Computed values

| Compound | Space group | Case | Method | Remark | Result |
|---|---|---|---|---|---|
| CaIrO8Ti2 | Cmmm, #65 | neutral O interstitial, supercell size: 24 atoms | PBEsol | - | DOS within ~0.4 eV of E_F 0.419 states/eV per atom |
| Au4Mg2SrY | R-3m, #166 | neutral vacant Mg site, supercell size: 32 atoms | r2SCAN | - | DOS within ~0.4 eV of E_F 0.489 states/eV per atom |
| Ag5BiPd6 | Cmmm, #65 | - | optB88-vdW | - | DOS within ~0.4 eV of E_F 0.335 states/eV per atom |
| C7MoTa6 | C2/m, #12 | Sc-for-Ta substitution (site 1 of 3), sublattice concentration 1/18 | r2SCAN | - | DOS within ~0.4 eV of E_F 0.319 states/eV per atom |
| Mg2NiPd | P4/mmm, #123 | Cd-for-Mg substitution, sublattice concentration 1/16 | r²SCAN+SOC | - | DOS within ~0.4 eV of E_F 0.353 states/eV per atom |
| Co7Rh4Ru3 | P3m1, #156 | - | r2SCAN | - | DOS within ~0.4 eV of E_F 0.989 states/eV per atom; degree of spin polarisation around E_F -19.97 %; highest spin moment of any atom 1.974 μ_B |
| B6HfZr2 | P-31m, #162 | neutral vacant Zr site, supercell size: 27 atoms | LDA | - | DOS within ~0.4 eV of E_F 0.186 states/eV per atom |
| Pd8Ti | I4/mmm, #139 | neutral interstitial N, supercell size: 27 atoms | SG4 | - | DOS within ~0.4 eV of E_F 0.916 states/eV per atom |
| Mo3Ti5 | Pmm2, #25 | - | PBEsol | - | DOS within ~0.4 eV of E_F 1.433 states/eV per atom |
| MoN6Nb2Zr3 | P-6m2, #187 | - | BEEF-vdW | - | DOS within ~0.4 eV of E_F 0.454 states/eV per atom |
| Ba2RuFeO6 | Fm-3m | F substituting for O, 1 in 24 | HSE06 | not the ground state | DOS within ~0.4 eV of E_F 0.086 states/eV per atom; degree of spin polarisation around E_F -100 %; highest spin moment of any atom 4.094 μ_B |
| TiWCoPt | Pmmm | - | r2SCAN | - | DOS within ~0.4 eV of E_F 0.821 states/eV per atom |
| C15 TaV2 | Fd-3m, #227 | Mn-for-vanadium substitution, sublattice concentration 1/16 | PBEsol | - | DOS within ~0.4 eV of E_F 1.149 states/eV per atom |
| primitive tetragonal B4Rh4Y | - | Ga-for-B substitution, sublattice concentration 1/16 | HSE06 | - | DOS within ~0.4 eV of E_F 0.296 states/eV per atom |
| 1T-Se2Ti | - | Ca-for-Ti substitution, sublattice concentration 1/9 | r2SCAN | doubtful: the average over energy may be far from the value at the Fermi level itself, and can even change the other way | DOS within ~0.4 eV of E_F 0.268 states/eV per atom |
| Hf6NiPd5Ga6 | P3 | far pair | r2SCAN | - | DOS within ~0.4 eV of E_F 0.368 states/eV per atom; E_int of the pair (< 0 for attraction) 0.018 eV |
| S2Sc3Se | Immm, #71 | neutral vacant Se site, supercell size: 30 atoms | optPBE-vdW | - | DOS within ~0.4 eV of E_F 0.606 states/eV per atom |
| CoGa5 | I4/mcm | neutral B interstitial, 24-atom cell | LDA | - | DOS within ~0.4 eV of E_F 0.253 states/eV per atom |
| B2Ba3Pt7 | C2/m, #12 | - | r²SCAN+SOC | - | DOS within ~0.4 eV of E_F 0.273 states/eV per atom |
| C4HfMoTa2 | I-4m2, #119 | Sn-for-Ta substitution (site 1 of 2), doped with 6.25% tin | r²SCAN+rVV10+SOC | - | DOS within ~0.4 eV of E_F 0.334 states/eV per atom |
| RhZn7 | Fm-3m, #225 | - | vdW-DF-cx | - | DOS within ~0.4 eV of E_F 0.335 states/eV per atom |
| AgAl2Co2 | R3m, #160 | - | BLYP | - | DOS within ~0.4 eV of E_F 0.880 states/eV per atom; degree of spin polarisation around E_F -40.15 %; highest spin moment of any atom 1.093 μ_B |
| Mg9Si5 | P6_3/m, #176 | Ga-for-Si substitution (site 2 of 3), sublattice concentration 1/10 | optPBE-vdW | - | DOS within ~0.4 eV of E_F 0.216 states/eV per atom |
| GaVZn2 | P4/mmm, #123 | neutral vanadium on the Zn site, supercell size: 32 atoms | HSE06 | - | DOS within ~0.4 eV of E_F 0.244 states/eV per atom |
| S4V3 | P6_3/m, #176 | Cl-for-S substitution (4-fold site), doped with 6.25% chlorine | r²SCAN+rVV10 | - | DOS within ~0.4 eV of E_F 0.439 states/eV per atom |
| Mg4NiRh3 | R-3m, #166 | neutral vacant Mg site (next to 3 Ni and 5 Rh), supercell size: 32 atoms | r²SCAN+rVV10 | - | DOS within ~0.4 eV of E_F 0.627 states/eV per atom |
| IrPtRh2 | P4/mmm, #123 | - | PBEsol | - | DOS within ~0.4 eV of E_F 1.196 states/eV per atom |
| AsB2Nb5 | Fmmm, #69 | neutral vacant B site, supercell size: 32 atoms | r²SCAN+SOC | - | DOS within ~0.4 eV of E_F 0.376 states/eV per atom |
| Al2C2Hf3Nb | P3m1, #156 | Ge-for-Al substitution (next to 6 Al, 3 Hf and 3 Nb), sublattice concentration 1/8 | PBEsol | - | DOS within ~0.4 eV of E_F 0.323 states/eV per atom |
| GaIr5MoRh | Pmmm, #47 | - | vdW-DF-cx | - | DOS within ~0.4 eV of E_F 0.651 states/eV per atom |
| B2 CoFe | - | Sc-for-Co substitution, doped with 12.5% scandium | PBEsol | - | DOS within ~0.4 eV of E_F 0.826 states/eV per atom; degree of spin polarisation around E_F -56.36 %; net spin magnetisation per cell 32.01 μ_B; highest spin moment of any atom 2.601 μ_B |
| Ti10ZnSb5 | C2 | neutral Ti vacancy (15-fold site), 32-atom cell | r²SCAN+SOC | doubtful: the average over energy may be far from the value at the Fermi level itself, and can even change the other way | DOS within ~0.4 eV of E_F 0.859 states/eV per atom |